Computed values

Task: estimate the r2SCAN+D3(BJ) result for TiO$_{3}$ (Cmcm, #63) (remark: without LO-TO splitting).
Answer: highest zone-center phonon frequency 1000 cm⁻¹

Task: estimate the hybrid DFT (HSE06) result for Ca2CuZnO4 (P4/mmm).
Answer: density of states within about 0.2 eV of the Fermi level 0.066 states/eV per atom

Q: What does hybrid DFT (HSE06) give for In$_{2}$AlPTe$_{3}$ (Cm, #8)?
A: The mean electron effective mass is 0.14 electron masses.

Q: What does DFT (r2SCAN) give for Li$_{2}$Mg$_{2}$TlGaO$_{6}$ (C2, #5)?
A: The formation energy is -2.08 eV per atom.

Q: What does DFT (r2SCAN) give for Ag$_{2}$O$_{3}$ (Fdd2, #43) (-3% (100) biaxial strain)?
A: The energy relative to the unstrained cell is 12.88 meV/atom and the mean in-plane stress, positive in tension is -5.681 GPa.

Q: What does PBEsol+D3(BJ) give for HgGaAlTeS$_{2}$Se (P1, #1)?
A: The hole mass (harmonic mean over directions) is 0.271 m_e and the energy of mixing from HgGaAlS3Se and HgGaAlTe3Se in the P1 structure is 12.58 meV/atom.

Q: What does DFT (r2SCAN) give for Li2Sr2PAs (P-6m2)?
A: The mean electron effective mass is 0.45 electron masses.

Task: estimate the DFT (PBEsol) result for NbZn (P4/mmm).
Answer: elastic constant C13 127.5 GPa, elastic constant C33 208.0 GPa, elastic constant C44 130.1 GPa, Drude plasma energy (mean over directions) 5.874 eV, Drude plasma energy (in the basal plane) 6.747 eV and Drude plasma energy (along c) 3.530 eV